Task: estimate the rev-vdW-DF2 result for SSe3W2 [P-1].
Answer: theoretical energy band gap 0.00 eV

Q: What does DFT-r2SCAN give for Cd2MgCaSe4 [P2/m]?
A: The electron effective mass is 0.24 m_0.

Q: What does AM05 give for TaRuFe4 [F-43m]?
A: The density of states within about 0.2 eV of the Fermi energy is 1.383 states/eV per atom, the spin polarization P close to the Fermi level is -21.01 % and the highest spin moment of any atom is 1.851 μB.

Q: What does r2SCAN+SOC give for AlN4RuW2 [P3m1]?
A: The density of states within about 0.2 eV of the Fermi energy is 0.534 states/eV per atom.

Q: What does PET-OMat-S+D3(BJ) (machine-learned potential) give for Na2AgRhCl6 [R3] (remark: doubtful: it relaxed to a cell whose proportions differ from the given one's by over 8%; without LO-TO splitting)?
A: The ω_max(Γ) is 312 cm-1.

Q: What does rMS-RPBEl give for B2CoFe [Amm2] (remark: doubtful)?
A: The E_f is -0.34 eV/atom.

Q: What does DFT-r2SCAN give for Mg2N2Sr [P-3m1] (under uniaxial strain of -0.75% in the [1-100] direction)?
A: The mean atomic volume is 14.3 Å^3/atom.

Q: What does r2SCAN+rVV10 give for Cl6Mo [R-3] (at p = 8 GPa)?
A: The mean atomic volume is 19.6 Å^3/atom.